lanthanum iron tin oxide (La2FeSnO6) (space group R-3, No. 148), (11-20) slab, 11.6 Å thin film by DFT-HSE06 (remark: not the ground state; doubtful) -> ionization energy 5.72 eV
tin germanide (SnGe11) (space group Pm, No. 6) by GFN1-xTB (tight binding) -> density of electronic states g(E) within roughly 0.4 eV on either side of the Fermi level 0.075 states/eV per atom
GeS2 (space group P42/nmc, No. 137) by rev-vdW-DF2 -> harmonic mean of the directional hole effective masses 1.023 mₑ, G_H 18.31 GPa, Young's modulus (Voigt–Reuss–Hill average) 46.25 GPa, single-crystal elastic constant C11 139.8 GPa, single-crystal elastic constant C12 -0.77 GPa, single-crystal elastic constant C13 13.98 GPa [experiment: GeS2 (amorphous): shear modulus = 6.06 GPa (glass, listed for glass transition range), Young's modulus = 20 GPa]
Rh-Cu-Al compound RhCuAl (space group Fmmm, No. 69) by DFT-PBEsol -> density of electronic states g(E) within roughly 0.4 eV on either side of the Fermi level 0.393 states/eV per atom